DFT results

We ran DFT-r2SCAN on H3NO6Sr2 (P-62m) and found that its average volume of strontium atoms by Bader partitioning is 16.2 Å3, its average volume of nitrogen atoms by Bader partitioning is 5.9 Å3, its average volume of hydrogen atoms by Bader partitioning is 2.6 Å3 and its average volume of oxygen atoms by Bader partitioning is 14.6 Å3.

When Sr2Cu15Ga2 (R-3m) is calculated with DFT-r2SCAN, the average net Bader charge per Sr atom is 1.35 e, the average net Bader charge per Cu atom is -0.19 e and the average net Bader charge per Ga atom is 0.10 e.

We ran r2SCAN shifted to the HSE06 gap on B3F12Gd (P6_3/m) and found that its refractive index extrapolated to infinite wavelength is 1.36, its electronic part of the relative permittivity (εel) is 1.85, its n(589 nm) is 1.36, its birefringence in the long-wavelength limit is 0.001, its birefringence value (Δn) at λ = 589 nm is 0.001 and its Abbe number (νd) is 160.

We ran DFT-r2SCAN on NbTi2 (Pmmn) and found that its mean atomic volume is 17.6 A^3/atom.

When GeLiTb (P-62m) is calculated with DFT-r2SCAN, the average net Bader charge per Li atom is 0.84 e, the average net Bader charge per Tb atom is 1.46 e and the average net Bader charge per Ge atom is -2.30 e.

We ran DFT-HSE06 on Cs2KAlH6 (Fm-3m) and found that its calculated minimum direct energy gap is 4.38 eV and its calculated electronic band gap Eg with SOC included is 3.95 eV.

We ran DFT-r2SCAN on Cl6Gd3N (P-1) and found that its ΔEf is -2.50 eV per atom.

We ran DFT-r2SCAN on Fe3InRh4 (P4/mmm) and found that its ΔEf is -0.29 eV per atom.

When Ni15O24Ti4 (P-3m1) is calculated with r2SCAN+U, the volume magnetization μ0M is 0.43 T.

We ran DFT-r2SCAN on Hf2Ir (I4/mcm) and found that its real part of the relative permittivity at 633 nm is 1.0 and its imaginary part of the relative permittivity at 633 nm is 16.

We ran DFT-r2SCAN on Au5GaPd2 (Pbam) and found that its average volume of palladium atoms by Bader partitioning is 15.9 Å3, its average volume of gold atoms by Bader partitioning is 17.8 Å3 and its average volume of gallium atoms by Bader partitioning is 12.0 Å3.

When B2IrMo2 (P4/mbm) is calculated with DFT-r2SCAN, the ε″ (interband, 0.5 eV) is 29, the ε″ (interband, 0.75 eV) is 63, the ε″ (interband, 1 eV) is 44, the ε″ (interband, 1.25 eV) is 33, the ε″ (interband, 1.5 eV) is 28 and the ε″ (interband, 2 eV) is 26.

When O11Sr6Ta2 (P1) is calculated with DFT-HSE06, the calculated minimum direct energy gap is 5.30 eV, the calculated electronic band gap Eg with SOC included is 5.23 eV and the calculated minimum direct band gap with spin-orbit coupling is 5.30 eV.

When BiHf2Ta (P4/mmm) is calculated with DFT-r2SCAN, the unscreened intraband plasma energy is 4.43 eV, the lowest unscreened intraband plasma energy over electric-field directions is 3.94 eV, the lowest-energy plasmon is 12.87 eV, the solar energy absorption of an opaque layer is 45 %, the VLT (10 nm film) is 24 % and the bandwidth of hyperbolic dispersion is 0.00 eV.

We ran r2SCAN+U on Cu5O13TlV3 (P-1) and found that its ΔEf is -1.57 eV per atom.

When clerite (MnS4Sb2) is calculated with DFT-r2SCAN, the C11 is 43.5 GPa, the C12 is 25.9 GPa, the C13 is 16.8 GPa, the C22 is 91.9 GPa, the C23 is 21.2 GPa and the C33 is 33.2 GPa.